First-principles data

r2SCAN run on TiFePd6 in P4/mmm (remark: metallic, and in good metals electrons carry most of the heat) finished: K/G = 2.36, P-wave velocity V_P = 5.32 km s⁻¹, sound velocity v_T (shear mode) = 2.77 km s⁻¹, average sound velocity = 3.10 km s⁻¹, Debye temperature θ_D = 378 K, κ_min = 1.0 W/(m K)